Within the study of a defect in HSE06 (with r²SCAN's lattice and size correction), nickel in an interstitial position (Ni(i)) in MgZnS2 [P-4m2] is found to have a HSE06 donor ionization energy of 1.08 eV and a depth of the deepest CTL from the closest band edge (HSE06 hybrid functional) of 1.08 eV. antiperovskite Ca3SnO [Pm-3m] was studied in HSE, where its calculated E_g^dir equals 0.37 eV. a NbBrCl4(-111) slab [P-1] was studied in r²SCAN+rVV10, where its surface energy equals 0.14 J/m^2. Within r²SCAN+rVV10 with independent particles and HSE06's gap, Cu2GaAlTe4 [I-4] (gap: HSE06, wavelength: 589, thickness: 500) is found to have a difference in optical absorption threshold between polarizations of 0.05 eV, an absorption coefficient at 589 nm of 4.08 per μm, a photovoltaic efficiency limit for an absorber thickness of 500 nm of 23.7 % and a high-frequency dielectric constant ε_∞ in the independent-particle approximation of 9.03. Within HSE, CuInTeS [Cc] is found to have a calculated E_g^dir of 1.05 eV. Within a hydrogen-like model (on r²SCAN's band mass), potassium in an interstitial position (K(i)) in Cd2OSe [I-42d] (remark: a hydrogen-like estimate) is found to have a donor level below the CBM of 0.01 eV and a depth of the defect's deepest level from the nearer band edge of 0.01 eV. Within r²SCAN, a TiNb2N(210) slab [P4/nmm] is found to have a surface energy of 2.05 J/m^2. The (102) facet of famatinite (Cu3SbS4) was studied in RPBE, where its surface energy equals 0.10 J/m^2. The (110) surface of Li2SrSnTe4 [I-42m] was studied in r²SCAN+rVV10, where its surface energy equals 0.41 J/m^2. In experiments on PtB (hexagonal, P63/mmc), the density is 17.25 g/cm³ (theoretical density). Within r²SCAN+D4, PtB [R-3m] is found to have a crystal density of 14.84 g cm⁻³, an E_compound − E_competing phases of 14 meV/atom and a DOS at E_F of 0.17 per eV per atom. Within a fit to the RPA's screening (on r²SCAN's bands), BaSrV4N8 [P-31m] is found to have a range-separation parameter of 1.33 Å⁻¹. Ca2Ga2GeO7 [P21] was studied in r²SCAN, where its volume per atom equals 13.5 Å³/atom. Within r²SCAN, V3Ni4As4 [Pm] is found to have a G of 72 GPa and an elastic modulus of 184 GPa. Within HSE, Bi2(SO3)3 [P21/c] is found to have a calculated E_g^dir of 4.78 eV, a calculated electronic band gap E_g with SOC included of 3.67 eV, a crystal density of 5.04 g cm⁻³ and an E_compound − E_competing phases of 101 meV/atom. Within HSE, TbAsO4 [I41/amd] (remark: 4f levels left out) is found to have a calculated E_g^dir of 6.08 eV and a calculated electronic band gap E_g with SOC included of 6.08 eV. Interstitial B in BaSn3O4 [P-62c] was studied in r²SCAN, against HSE06's band edges, where its acceptor level above the VBM equals 1.87 eV. a Ta2V2C3(10-14) slab [R-3m] was studied in r²SCAN, where its surface energy equals 2.43 J/m^2. Within r²SCAN+rVV10, HgZn2Te3 [Imm2] is found to have a volume per atom of 30.1 Å³/atom. Within HSE, Sc2GeTe4 [Imma] is found to have a calculated energy gap of 1.01 eV. Within r²SCAN, Fe2CoPt5 [Pbam] is found to have a compression modulus of 236 GPa. Within G0W0@r²SCAN, TlLaHfO4 [P4/nmm] is found to have a calculated G0W0 band gap of 3.48 eV. Ga2SiO4 [P63] (no spin) was studied in r²SCAN, where its volume per atom equals 14.8 Å³/atom. KGdZnTe3 [Cmcm] was studied in r²SCAN, where its net magnetic moment μ equals 0.00 Bohr magnetons per atom. Within derived from a search for surface states (r²SCAN), CdAl4As4S [Pmn21] is found to have a bulk bandgap retention at the surface with a semilocal functional of 97 %. Within DD-r²SCANH with spin-orbit coupling, CaGeO3 perovskite [Pnma] is found to have a calculated energy gap of 5.01 eV. Within HSE, SbAsS3 [Pnma] is found to have a calculated E_g^dir of 2.02 eV. Within r²SCAN, the (01-15) surface of CeIr3 [R-3m] is found to have a work function of 3.92 eV. a FePd6Au(111) slab [Fm-3m] was studied in r²SCAN, where its surface energy equals 1.43 J/m^2. MnCu3 [Pm-3m] was studied in r²SCAN, where its compression modulus equals 136 GPa. Li2Sr2HfSe5 [C2/m] was studied in G0W0 with spin-orbit coupling, where its calculated energy gap equals 2.05 eV. Ac2CdTl [Fm-3m] was studied in r²SCAN, where its net magnetic moment μ equals 0.20 Bohr magnetons per atom. HfNi2Ir [P4/mmm] was studied in r²SCAN, where its volume per atom equals 13.6 Å³/atom.